the reaction NH3* → NH2* + H* on Ni/Si-terminated NiSi(010) (axes b < a < c) | RPBE//rev-vdW-DF2 | E_a from the adsorbed reactant: 0.65 eV | transition-state level on the energy profile, with the gas-phase reactant as zero: 0.04 eV
CHCF2(a) → CCF2(a) + H(a) on the Ir(111) facet | optB88-vdW//rev-vdW-DF2 (remark: the same calculation in rev-vdW-DF2 missed its lab check) | E_a from the adsorbed reactant: 0.53 eV